Computed values

r²SCAN predicts that the (110) surface of rock-salt InSe in Fm-3m (ending in half a plane of InSe over InSe) has a surface formation energy of 0.26 J/m2.
r²SCAN predicts that the (0001) surface plane of hexagonal Ir2Al5 in P63/mmc, no. 194 (outermost layer a half-occupied layer of Al, subsurface 3 Al) has a surface formation energy of 1.46 J/m2.
r²SCAN predicts that the (0 0 1) surface plane of orthorhombic Sc4TeS2 in Cmcm, no. 63 (outermost layer a half-occupied layer of ScTe, subsurface Sc) has a surface formation energy of 0.89 J/m2.
r²SCAN gives the (1 0 -1) surface plane of monoclinic Ba2Cu2Cd2S5 in C2/m, no. 12 (outermost layer Cd, subsurface S) a surface formation energy of 0.39 J/m2.
r²SCAN gives the (10-10) surface of SrPtAs in P63/mmc (ending in As (out of PtAs) over Pt (out of PtAs) and 2 Sr) a surface formation energy of 1.05 J/m2.
r²SCAN predicts that the (0 1 0) surface plane of orthorhombic SrCaSn2O6 in Pmn21, no. 31 (outermost layer 2 O, subsurface SrO) has a surface formation energy of 1.43 J/m2.
r²SCAN predicts that the (1 0 2) surface plane of monoclinic TbCuS2 in P21/c, no. 14 (outermost layer Cu, subsurface Tb) has a surface formation energy of 0.52 J/m2.
r2SCAN+rVV10 predicts that the (10-1) surface of C8H12Li2N2O13 in P21/m (ending in O over 2 H) has a surface formation energy of 0.18 J/m2.
r²SCAN gives the (0 0 1) surface plane of monoclinic yttrium oxysulphate (Y2O2(SO4)) in C2/c, no. 15 (outermost layer Y, subsurface O) a surface formation energy of 1.01 J/m2.
r²SCAN predicts that the (0 2 1) surface plane of orthorhombic Ba2VN3 in Cmce, no. 64 (outermost layer Ba, subsurface N, Ba, N, V, N and BaN2) has a surface formation energy of 0.87 J/m2.
r2SCAN+rVV10 predicts that the (1 0 0) surface plane of tetragonal SrBiS2F in P4/nmm, no. 129 (outermost layer SrBiS2F, subsurface SrBiS2F) has a surface formation energy of 0.72 J/m2.
r²SCAN gives the (1 0 0) surface plane of orthorhombic BaCuV2O7 in Pnma, no. 62 (outermost layer Ba, subsurface 2 O) a surface formation energy of 0.48 J/m2.
r²SCAN predicts that the (1 0 3) surface plane of tetragonal Hg1212 (Ba2CaCu2HgO6) in P4/mmm, no. 123 (outermost layer a half-occupied layer of CaHg, subsurface CuO) has a surface formation energy of 0.94 J/m2.
r²SCAN predicts that the (1 1 0) surface plane of orthorhombic HgP2 in Pna21, no. 33 (outermost layer Hg, subsurface HgP2) has a surface formation energy of 0.36 J/m2.
r²SCAN gives the (0001) surface plane of rhombohedral ScAuAl4Ge2 in R-3m, no. 166 (outermost layer a half-occupied layer of Sc, subsurface Ge) a surface formation energy of 1.23 J/m2.
r²SCAN predicts that the (1 1 0) surface plane of orthorhombic LaZn2Al in Cmcm, no. 63 (outermost layer 2 Zn, subsurface Al) has a surface formation energy of 1.32 J/m2.
r²SCAN gives the (100) surface of TbVB4 in Pbam (ending in B (out of TbVB2) over B, TbVB (out of TbVB2) and B) a surface formation energy of 2.95 J/m2.
r²SCAN gives the (1 1 1) surface plane of cubic Y6In2O in Fm-3m, no. 225 (outermost layer a half-occupied layer of O, subsurface Y3In) a surface formation energy of 0.89 J/m2.
r²SCAN predicts that the (10-10) surface plane of hexagonal Yb3AuIn3Ge2 in P-62m, no. 189 (outermost layer Yb, subsurface Ge) has a surface formation energy of 0.88 J/m2.
r²SCAN gives the (1 0 3) surface plane of tetragonal V2Pd3 in I4/mmm, no. 139 (outermost layer Pd, subsurface V, Pd and V) a surface formation energy of 1.92 J/m2.
r²SCAN predicts that the (1 0 0) surface plane of monoclinic Gd5Ru2O12 in C2/m, no. 12 (outermost layer 2 Gd, subsurface 2 O) has a surface formation energy of 1.57 J/m2.
r²SCAN predicts that the (1 0 0) surface plane of tetragonal Mo5Ge3 in I4/mcm, no. 140 (outermost layer Mo, subsurface Ge) has a surface formation energy of 1.74 J/m2.
r²SCAN predicts that the (001) surface of Na3GaS3 in P21/c (ending in S over Na) has a surface formation energy of 0.34 J/m2.
r²SCAN gives the (100) surface of MgCuP in Pnma (ending in Mg over Cu) a surface formation energy of 0.98 J/m2.
r²SCAN predicts that the (1 0 0) surface plane of tetragonal Mo4CrSi3 in I4/mcm, no. 140 (outermost layer Mo, subsurface Si) has a surface formation energy of 2.56 J/m2.
r²SCAN gives the (0 2 1) surface plane of orthorhombic lanthanum monosilicide (LaSi) in Cmcm, no. 63 (outermost layer La, subsurface Si) a surface formation energy of 0.79 J/m2.
r2SCAN+rVV10 predicts that the (3 1 -2) surface plane of monoclinic Sc4GeTe4 in C2/m, no. 12 (outermost layer Sc, subsurface Sc2GeTe4) has a surface formation energy of 0.61 J/m2.
r²SCAN gives the (0 0 1) surface plane of monoclinic Hf2Ti2C3 in C2/m, no. 12 (outermost layer Ti, subsurface C) a surface formation energy of 2.27 J/m2.
r2SCAN+U+rVV10 predicts that the (0 1 1) surface plane of monoclinic C4H8K2N4NiO10 in P21/c, no. 14 (outermost layer 2 H, subsurface H) has a surface formation energy of 0.42 J/m2.
r²SCAN predicts that the (0001) surface plane of α-Na2MgPb (outermost layer Na, subsurface MgPb) has a surface formation energy of 0.24 J/m2.
r²SCAN gives the (1 1 0) surface plane of tetragonal TiSn2O6 in P42/mnm, no. 136 (outermost layer 3 O, subsurface Ti2Sn4O6) a surface formation energy of 1.12 J/m2.
r2SCAN+rVV10 gives the (101) surface of AsO2 in Pnma (ending in As over 2 O) a surface formation energy of 0.67 J/m2.